Calculated properties

[r2SCAN] low-density amorphous structure of InGaZnO4 at 5.24 grams per cubic centimetre, O atom (bonded to 1 In and 2 Zn; to 1 In and 3 Zn without the defect; 3.65 Å from the defect) at interstitial H (charge +1; as a hydroxyl; nearest metals Zn at 2.7 Å, Zn at 2.7 Å, Zn at 2.7 Å, Zn at 3.5 Å and In at 3.8 Å) (remark: such values missed their lab check; a learned potential made the glass): ¹⁷O QCC (C_Q) = 4.12 MHz, asymmetry parameter of the nuclear quadrupole interaction = 0.24